Simulation summary

low-density non-crystalline InGaZnO4 (mass density 5.24 g/cm³), O atom (bonded to 2 In and 2 Zn; to 1 In and 2 Zn without the defect; 3.11 Å from the defect) at an O vacancy (charge 0; the missing O was bonded to 3 In and 1 Zn; nearest metals In at 1.5 Å, In at 2.0 Å, Zn at 2.8 Å, In at 2.8 Å and In at 3.3 Å)
functional: r2SCAN meta-GGA
remark: not checked against measurements; a learned potential made the glass; with the core hole its sign may differ
O 1s binding energy shift in the initial-state approximation, relative to the O mean in the pristine film: -0.66 eV
initial-state ΔBE(O 1s) vs. the same atom without the defect: -0.16 eV